Simulation summary

formula	space group	system	method	remark	result
diamond cubic Si	Fd-3m	interstitial N, charge +1, C2v symmetry	DFT-r2SCAN	-	bond length N-Si (the shortest at the defect, 64-site cell, one k-point) 1.695 Å; net spin moment 0 μB
(0001) face of beta-Si3N4 bearing 6.0 NH2 and 6.0 NH species per square nanometre	-	surface N atom (bonded to 2 Si, and to Hf of the adsorbate; 1.5 Å below the adsorbate-free surface's top heavy atom) beside the adsorbed product of the step Hf-N-H* + AlCl3 → Hf-N-AlCl2* + HCl (earlier: HfCl4 binds at N-H and loses Cl as HCl, then NH3 replaces the grafted group's Cl with NH2, releasing HCl (three times)), surface coverage 0.67 nm⁻²	r²SCAN+rVV10	the product may have lower forms	bond length N-Si 1.68 Å; bond length N-Hf (to the adsorbate) 2.17 Å
alpha-quartz silica	-	N-Ga pair (N_{O}–Ga_{Si}), charge state -1, C1 symmetry	PBEsol at r²SCAN's lattice	-	bond length N-Si (at the defect) 1.696 Å
HfSiO4	I41/amd	N on O's site, charge -1, Cs symmetry	DFT-r2SCAN	-	bond length N-Si (at the defect) 1.645 Å; net spin moment 0 μB